DFT results

At the DFT (r2SCAN) level, the strontium palladium gold germanide SrPdAu2Ge (Imm2, no. 44) shows an electrons per atom (filled shells, Pd 4d) of 9.4, a band centre from the Fermi level (filled shells, Pd 4d) of -2.88 eV, an electrons per atom (filled shells, Au 5d) of 9.7, a band centre from the Fermi level (filled shells, Au 5d) of -4.77 eV, an electrons per atom (filled shells, Ge 4s) of 1.6 and a band centre from the Fermi level (filled shells, Ge 4s) of -9.00 eV.
According to r2SCAN+U, Ni2TeO6 (P4_2/mnm, no. 136) has an electrons per atom (filled shells, Ni 3d) of 8.0, a band centre from the Fermi level (filled shells, Ni 3d) of -3.40 eV, an electrons per atom (filled shells, Te 5s) of 0.7, a band centre from the Fermi level (filled shells, Te 5s) of -10.21 eV, an electrons per atom (filled shells, Te 5p) of 1.2 and a band centre from the Fermi level (filled shells, Te 5p) of -6.00 eV.
At the DFT (r2SCAN) level, intermetallic HfNbV4 (F-43m, no. 216) shows an electrons per atom (filled shells, Hf 5d) of 3.1, a band centre from the Fermi level (filled shells, Hf 5d) of -1.29 eV, an electrons per atom (filled shells, Nb 4d) of 4.4, a band centre from the Fermi level (filled shells, Nb 4d) of -1.28 eV, an electrons per atom (filled shells, V 3d) of 4.0 and a band centre from the Fermi level (filled shells, V 3d) of -1.08 eV.
At the r2SCAN+rVV10 level, C20H20N4O18Tb2 (P-1, no. 2) shows an electrons per atom (filled shells, C 2p) of 2.4, a band centre from the valence band top (filled shells, C 2p) of -5.36 eV, an electrons per atom (filled shells, O 2p) of 4.8 and a band centre from the valence band top (filled shells, O 2p) of -3.90 eV.
At the DFT (r2SCAN) level, Ba2Pd6AlB (R-3m) shows an electrons per atom (filled shells, B 2p) of 2.5 and a band centre from the Fermi level (filled shells, B 2p) of -3.99 eV.
According to DFT (r2SCAN), intermetallic CaAu3Sn (P4/nmm, no. 129) has an electrons per atom (filled shells, Au 5d) of 9.7, a band centre from the Fermi level (filled shells, Au 5d) of -4.62 eV, an electrons per atom (filled shells, Sn 5s) of 1.6, a band centre from the Fermi level (filled shells, Sn 5s) of -8.08 eV, an electrons per atom (filled shells, Sn 5p) of 3.5 and a band centre from the Fermi level (filled shells, Sn 5p) of -3.28 eV.
According to DFT (r2SCAN), intermetallic Ti4Ir2Pt3 (C2/m, no. 12) has an electrons per atom (filled shells, Ti 3d) of 2.8, a band centre from the Fermi level (filled shells, Ti 3d) of -2.48 eV, an electrons per atom (filled shells, Ir 5d) of 8.0, a band centre from the Fermi level (filled shells, Ir 5d) of -3.28 eV, an electrons per atom (filled shells, Pt 5d) of 8.9 and a band centre from the Fermi level (filled shells, Pt 5d) of -4.11 eV.
According to DFT (r2SCAN), Y6FeAl2 (P-62m) has an electrons per atom (filled shells, Y 4d) of 2.0, a band centre from the Fermi level (filled shells, Y 4d) of -1.28 eV, an electrons per atom (filled shells, Fe 3d) of 6.7, a band centre from the Fermi level (filled shells, Fe 3d) of -2.39 eV, an electrons per atom (filled shells, Al 3p) of 2.5 and a band centre from the Fermi level (filled shells, Al 3p) of -1.39 eV.
At the r2SCAN+rVV10 level, the thallium protactinium sulfide Tl5PaS5 (C2/m, no. 12) shows an electrons per atom (filled shells, Tl 6s) of 1.8, a band centre from the valence band top (filled shells, Tl 6s) of -4.27 eV, an electrons per atom (filled shells, Tl 6p) of 1.0, an electrons per atom (filled shells, Pa 6d) of 2.7, an electrons per atom (filled shells, Pa 5f) of 1.7 and a band centre from the valence band top (filled shells, Pa 5f) of -1.22 eV.
At the DFT (r2SCAN) level, Nb4GaB (P4/mcc) shows an electrons per atom (filled shells, B 2p) of 2.4 and a band centre from the Fermi level (filled shells, B 2p) of -3.07 eV.
At the DFT (r2SCAN) level, the scandium gold selenide Sc2AuSe (Cmcm, no. 63) shows an electrons per atom (filled shells, Sc 3d) of 1.9, a band centre from the Fermi level (filled shells, Sc 3d) of -2.62 eV, an electrons per atom (filled shells, Au 5d) of 9.5, a band centre from the Fermi level (filled shells, Au 5d) of -5.32 eV, an electrons per atom (filled shells, Se 4p) of 4.8 and a band centre from the Fermi level (filled shells, Se 4p) of -4.85 eV.
According to r2SCAN+U+rVV10, ScVO2Cl2 (Pmm2) has an electrons per atom (filled shells, Cl 3p) of 5.4 and a band centre from the valence band top (filled shells, Cl 3p) of -2.95 eV.
At the DFT (r2SCAN) level, BaMg4Si3 (P4/mmm) shows an electrons per atom (filled shells, Ba 5p) of 6.0, a band centre from the Fermi level (filled shells, Ba 5p) of -13.66 eV, an electrons per atom (filled shells, Si 3p) of 4.2 and a band centre from the Fermi level (filled shells, Si 3p) of -2.39 eV.
According to r2SCAN+rVV10, Na3BiSc2Te6 (C2/m) has an electrons per atom (filled shells, Bi 6s) of 2.0, a band centre from the valence band top (filled shells, Bi 6s) of -10.45 eV, an electrons per atom (filled shells, Bi 6p) of 2.5, an electrons per atom (filled shells, Sc 3d) of 1.6, a band centre from the valence band top (filled shells, Sc 3d) of -1.84 eV and an electrons per atom (filled shells, Te 5s) of 1.8.
At the r2SCAN+U level, the sodium plutonium oxide NaPuO3 (Pnma, no. 62) shows an electrons per atom (filled shells, Pu 6d) of 1.5, a band centre from the valence band top (filled shells, Pu 6d) of -3.65 eV, an electrons per atom (filled shells, Pu 5f) of 4.6, a band centre from the valence band top (filled shells, Pu 5f) of -2.07 eV, an electrons per atom (filled shells, O 2p) of 4.7 and a band centre from the valence band top (filled shells, O 2p) of -2.67 eV.
According to DFT (r2SCAN), intermetallic Zr6TiIn (P4/mmm, no. 123) has an electrons per atom (filled shells, Zr 4d) of 3.1, a band centre from the Fermi level (filled shells, Zr 4d) of -1.40 eV, an electrons per atom (filled shells, Ti 3d) of 2.7, a band centre from the Fermi level (filled shells, Ti 3d) of -1.14 eV, an electrons per atom (filled shells, In 5s) of 1.1 and a band centre from the Fermi level (filled shells, In 5s) of -6.19 eV.